First-principles data

SiHCl3 on Ru/Si-terminated CsCl-type RuSi(110) precovered with 14.4 Si atoms per square nanometre, cell cross-section 0.97 nm^2 by optB88-vdW//rev-vdW-DF2 (remark: the same calculation in rev-vdW-DF2 missed its lab check on clean surfaces) -> binding energy to the surface (negative if bound) -0.52 eV
Ir(111)-(2×2) with 0.25 ML of O in fcc sites, surface Ir atom (bonded to 9 Ir, and to F of the adsorbate; 1.3 Å below the adsorbate-free surface's top heavy atom) beside intact adsorbed SiMe3F, surface concentration Γ = 0.98 nm⁻² by r²SCAN ΔSCF on r²SCAN+rVV10 geometries (remark: its lab check passed, but had no case like this) -> binding energy of the Ir 4f7/2 photoemission line (zero at the Fermi level, calibrated using one measured line) 60.27 eV, Ir 4f7/2 CLS relative to the substrate component -0.54 eV, ΔBE_initial(Ir 4f7/2) vs. substrate peak -0.51 eV, final-state contribution to the Ir 4f7/2 core-level shift relative to the substrate peak -0.03 eV
Al [Fm-3m], randomly placed Hf atoms on Al sites, 2.9 per 100 lattice sites by GGA-PBEsol -> root-mean-square displacement of atoms from their ideal lattice positions 0.03 Å, ε₁,max over all cells, relative to the perfect crystal at equal volume, ±2 points 0.5 %
cubic Y2O3 [Ia-3], Ca on Y's site next to F on O's site, charge -1, spin 1/2, on the Y site with 6 O at a mean 2.28 Å, about C1 symmetry, nucleus: Y with 6 O at 2.24 to 2.38 Å, 3.82 Å from the atom with the most spin by PBEsol on HSE06 geometries (remark: hardly checked against measurements for such a metal; the orbital term is left out, and may be large; the isotropic part lacks core polarization) -> A_iso(⁸⁹Y) -25.8 MHz, anisotropic ⁸⁹Y hyperfine parameter b (A∥ = a + 2b) -2.46 MHz
a-InGaZnO4 cooled at a rate of 270 × 10¹² K/s, O atom (bonded to 1 In and 3 Zn; 3.21 Å from the defect) at an O vacancy with one H 4.0 Å away (charge -1; as H on metal; the missing O was bonded to 2 In and 1 Ga; the metals nearest to the vacant site are Zn at 1.7 Å, In at 2.0 Å, In at 2.5 Å, Zn at 3.0 Å and Ga at 3.5 Å) by LAK on r²SCAN geometries (remark: such values missed their lab check; a learned potential made the glass; it may ionize in a larger cell; metals trap two of the electrons, and in HSE06 such forms are almost never as stable as charge +1; the sign means little, as η is near 1) -> ¹⁷O NMR quadrupolar coupling parameter C_Q 2.10 MHz
Zn4SeS3 [P-43m], B on Zn's site, an ordered alloy by HSE (remark: this method missed its lab check) -> max. stable charge state q 1 e
ligand elimination from Ti(CH3CH(CH3)O)4* to Ti(CH3CH(CH3)O)3* + CH3CH(CH3)O* on the H-covered (13.2 per nm²) Si-terminated (111) face of C54-TiSi2, cell cross-section 1.82 nm^2 by harmonic transition-state theory on RPBE//rev-vdW-DF2 (remark: the layer has a lower arrangement that the search missed; the saddle has no imaginary mode on a rigid slab; the surface itself rearranges; the search may have missed a lower arrangement of the layer; may include a further rebuilding of the surface; any barrier to entering the layer is left out; may be too fast, as any rise to the separated fragments isn't counted) -> log10 of the reactive sticking coefficient at 300 °C, neglecting site blocking by the layer -25.8
Al3Ni2 [No. 164], V_Ni–S complex, S coordinated by 7 Al, vacancy formation energy included, S referenced to S2 gas and removed Ni to elemental Ni by PBEsol on rescaled r²SCAN geometries (remark: not checked against measurements) -> heat of solution without zero-point correction 1.09 eV, ZPE-corrected solution energy (ZPE from r2SCAN) 1.11 eV
NH3-assisted Si(NHSiH3)(NH2)2-NH2 + H2O reaction (aqueous Si–N cleavage, silicon nitride cluster model), plus 3 explicit H2O, etchant conc. 1 M, proceeding associatively by PBE0-D3(BJ)/SMD//B3LYP-D4 (remark: this method missed its lab check) -> Gibbs free energy of the reactant complex relative to the separated reactants at 25 °C 8.0 kJ mol⁻¹, ΔG_TS1 referenced to the separate reactants (Si–O bond making and H transfer, T = 25 °C) 57.8 kJ mol⁻¹, Gibbs energy change from the separated reactants to the first intermediate (adduct) at 25 °C 56.5 kJ mol⁻¹, ΔG(separated reactants → TS2) at 25 °C (H transfer) 53.3 kJ mol⁻¹, ΔG(IM2) relative to isolated reactants (adduct, T = 25 °C) 3.5 kJ mol⁻¹, Gibbs energy ΔG at 25 °C of the third intermediate (an adduct) referenced to infinitely separated reactants 0.1 kJ mol⁻¹
MoC [No. 187], vacancy-mediated osmium diffusion, substitutional on the C site, paired with V_C by r²SCAN (remark: not checked against measurements; the host rearranges differently round the pair and the lone vacancy) -> vacancy–solute binding energy, positive for attraction 1.32 eV
β-Si3N4(0001) with 6.0 F and 6.0 NH per nm², F atom (bonded to Hf; one of 4 alike) of intact adsorbed HfF4, surface concentration Γ = 0.67 nm⁻² by HSE06 ΔSCF on r²SCAN+rVV10 geometries (remark: its lab check passed, but had no case like this) -> F 1s BE (vs. E_vac of the adsorbate-free surface, one-point calibration to experiment) 690.98 eV
2H-AlN, molybdenum substituting for aluminum, charge +1, spin 1, about C3v symmetry, nucleus: Mo with 4 N at 1.96 to 2.06 Å, part of the defect and with the most spin by r²SCAN on HSE06 geometries (remark: not checked against measurements) -> ⁹⁵Mo nuclear quadrupole coupling constant -0.17 MHz
Rh [No. 225], brittle cleavage along a (111) sheet of In solutes occupying Rh lattice sites, indium sheet concentration 4.0/nm², equivalent to 1 in every 4 primitive planar cells, neutral supercell, split at an interlayer distance of 2.19 Å by r²SCAN (remark: r2SCAN probably overstates the clean faces' magnetism) -> unrelaxed separation energy at an opening displacement of 0.25 Å 0.394 J/m^2, unrelaxed separation energy at an opening displacement of 0.45 Å 0.977 J/m^2, unrelaxed separation energy at an opening displacement of 0.65 Å 1.578 J/m^2, unrelaxed separation energy at an opening displacement of 0.9 Å 2.234 J/m^2, unrelaxed separation energy at an opening displacement of 1.4 Å 3.139 J/m^2, unrelaxed separation energy at an opening displacement of 2.2 Å 3.781 J/m^2
ZB InP, antimony substituting for indium, total spin moment of 1 μB in the +1 charge state and 0 μB in the 0 charge state by r²SCAN (remark: this method missed its lab check) -> transition level ε(0/+) measured from the VBM 0.89 eV, donor ionization energy (0/+) 0.14 eV
α-cristobalite SiO2(101) with 4.9 single silanols per nm², band of the torsion of OH bonded to Si (one mode per cell) at the reacting site before the step O-HfBr3* + H → O-HfBr2* + HBr (earlier: HfBr4 binds at O-H and loses Br as HBr), 1.6 nm² cell by r²SCAN+rVV10 (remark: not checked against measurements) -> infrared intensity I_⊥ (per cell, field perpendicular to the surface plane) 0.8 km/mol
GeTe [No. 160], polar rhombohedral structure, in biaxial tension in (0001), equal strains in the plane, free along its normal by HSE06 on r²SCAN geometries (remark: past the first instability in r2SCAN; on a coarse k-mesh that may miss the band edges) -> band gap at the r2SCAN maximum stress 0.79 eV